Calculated properties

We ran r2SCAN on Nd2MgTi4O12 (Pm) and found that its volume per atom is 11.9 Å³ per atom.

We ran r2SCAN on LaRuIrBe2 (I-4m2) and found that its volume per atom is 16.7 Å³ per atom.

When NaZnNi2O4 (C2/m) is calculated with r2SCAN, the volume per atom is 9.5 Å³ per atom.

When Na2Sn2S3 (C2/m) is calculated with HSE06+D3, the volume per atom is 24.3 Å³ per atom.